Computed values

formula, space group, system, method, remark, lowest principal value of the elastic dipole (positive if it expands the crystal) (charge 0) [eV], middle principal value of the elastic dipole (positive if it expands the crystal) (charge 0) [eV], highest principal value of the elastic dipole (positive if it expands the crystal) (charge 0) [eV]
4H-SiC, P63mc, "Be on Si's site next to S on C's site, in its lowest form at each charge", HSE06, not checked against measurements, 9.0, 9.7, 9.9